{"compound": "Ni₇GeSb₂P₂", "space_group": "I4/mmm", "system": "arsenic dopant on a germanium site (As(Ge)), 1-in-4 replacement", "method": "GGA-PBEsol", "remark": "doubtful: it relaxed to a cell whose proportions differ from the given one's by over 8%", "density of states within about 0.4 eV of the Fermi level [states/eV per atom]": 0.460}
{"compound": "Mo₅CuAl₂", "space_group": "P4̄m2", "system": "neutral antisite molybdenum on the copper sublattice (Mo(Cu)), supercell of 32 atoms", "method": "N12", "density of states within about 0.4 eV of the Fermi level [states/eV per atom]": 0.618}
{"compound": "MgZr₃Ti₂", "space_group": "P4/mmm", "method": "GGA-PBEsol", "density of states within about 0.4 eV of the Fermi level [states/eV per atom]": 1.098}
{"compound": "Zr₆BiSb", "space_group": "Pm3̄", "system": "arsenic dopant on a bismuth site (As(Bi)), 1-in-4 replacement", "method": "r2SCAN+SOC", "density of states within about 0.4 eV of the Fermi level [states/eV per atom]": 1.200}
{"compound": "CoNi3Cu2Al6", "space_group": "P4mm", "method": "BLYP", "density of states within about 0.4 eV of the Fermi level [states/eV per atom]": 0.344, "spin polarisation near the Fermi level [%]": 3.14, "largest spin moment on one atom [μB]": 0.382}
{"compound": "Nb₂Ni₃Si", "space_group": "R3̄m", "method": "AM05", "density of states within about 0.4 eV of the Fermi level [states/eV per atom]": 1.228}
{"compound": "Pd2Au3In3", "space_group": "P31m", "method": "r²SCAN", "density of states within about 0.4 eV of the Fermi level [states/eV per atom]": 0.227}
{"compound": "TaZrS₄", "space_group": "P2/m", "system": "neutral interstitial tantalum (Taᵢ), supercell of 24 atoms", "method": "r2SCAN+D3(BJ)-ATM+SOC", "density of states within about 0.4 eV of the Fermi level [states/eV per atom]": 0.467}
{"compound": "UNiSn", "space_group": "F-43m", "method": "HSE06", "density of states within about 0.4 eV of the Fermi level [states/eV per atom]": 1.073, "spin polarisation near the Fermi level [%]": 79.45, "largest spin moment on one atom [μB]": 1.979}
{"compound": "MoRu₂Si", "space_group": "P4/mmm", "system": "neutral molybdenum vacancy (V(Mo)), supercell of 32 atoms", "method": "r²SCAN", "density of states within about 0.4 eV of the Fermi level [states/eV per atom]": 0.561}
{"compound": "Ti₂Ir₆B", "space_group": "Fm3̄m", "method": "OFR2", "density of states within about 0.4 eV of the Fermi level [states/eV per atom]": 0.388}
{"compound": "Y₅Rh₂O₁₂", "space_group": "C2/m", "method": "GGA-PBEsol", "density of states within about 0.4 eV of the Fermi level [states/eV per atom]": 0.401, "spin polarisation near the Fermi level [%]": -24.86, "shear modulus (Hill average) [GPa]": 68.03, "Young's modulus (Hill average) [GPa]": 178.8, "largest spin moment on one atom [μB]": 0.678, "Poisson's ratio (Hill average)": 0.315}
{"compound": "SrAu₆Ga₄", "space_group": "P6̄m2", "method": "HSE06", "density of states within about 0.4 eV of the Fermi level [states/eV per atom]": 0.292}
{"compound": "ZrTa3Nb4", "space_group": "P4/mmm", "system": "neutral Ta vacancy (site 2 of 3), 32-atom cell", "method": "HSE06", "density of states within about 0.4 eV of the Fermi level [states/eV per atom]": 1.029}
{"compound": "Hf₄InTe₈", "space_group": "R3̄m", "system": "neutral hafnium vacancy (V(Hf)) (site 1 of 2), supercell of 26 atoms", "method": "r2SCAN+SOC", "density of states within about 0.4 eV of the Fermi level [states/eV per atom]": 0.277}
{"compound": "FePt₃Ni₁₂", "space_group": "Fmmm", "system": "gold dopant on a nickel site (Au(Ni)) (next to 8 Ni and 4 Pt), 1-in-24 replacement", "method": "GGA-PBEsol", "density of states within about 0.4 eV of the Fermi level [states/eV per atom]": 1.321, "spin polarisation near the Fermi level [%]": -49.86, "net spin moment of the cell [μB]": 22.44, "largest spin moment on one atom [μB]": 2.947}
{"compound": "Hf2Pt8AlNi5", "space_group": "P1", "system": "far pair", "method": "r2SCAN+rVV10", "density of states within about 0.4 eV of the Fermi level [states/eV per atom]": 0.645, "spin polarisation near the Fermi level [%]": -39.25, "largest spin moment on one atom [μB]": 1.022}
{"compound": "MnIr₃Al₂", "space_group": "P3̄m1", "system": "gallium dopant on an aluminum site (Ga(Al)), 1-in-12 replacement", "method": "GGA-PBEsol", "density of states within about 0.4 eV of the Fermi level [states/eV per atom]": 0.357, "spin polarisation near the Fermi level [%]": 73.95, "net spin moment of the cell [μB]": 24.25, "largest spin moment on one atom [μB]": 3.425}
{"compound": "PtNi₃Al₄", "space_group": "I4/mmm", "method": "rev-vdW-DF2", "density of states within about 0.4 eV of the Fermi level [states/eV per atom]": 0.438}
{"compound": "HfNb₂Mo", "space_group": "P4/mmm", "method": "r2SCAN+rVV10", "density of states within about 0.4 eV of the Fermi level [states/eV per atom]": 1.111}
{"compound": "Cu₃SbTe₃S", "space_group": "Cm", "method": "r²SCAN", "density of states within about 0.4 eV of the Fermi level [states/eV per atom]": 0.372, "energy of mixing from Cu3SbS4 and Cu3SbTe4 in the I-42m structure [meV/atom]": 19.33}
{"compound": "La5Sb3Br", "space_group": "P63/mcm", "method": "r²SCAN", "density of states within about 0.4 eV of the Fermi level [states/eV per atom]": 0.729}
{"compound": "Cu₅Sn", "space_group": "F4̄3m", "system": "cadmium dopant on a tin site (Cd(Sn)), 1-in-4 replacement", "method": "vdW-DF3-opt2", "density of states within about 0.4 eV of the Fermi level [states/eV per atom]": 0.376}
{"compound": "Sc₄RhPt₂Pd", "space_group": "R3̄m", "system": "neutral antisite scandium on the palladium sublattice (Sc(Pd)), supercell of 32 atoms", "method": "HSE06", "density of states within about 0.4 eV of the Fermi level [states/eV per atom]": 0.547}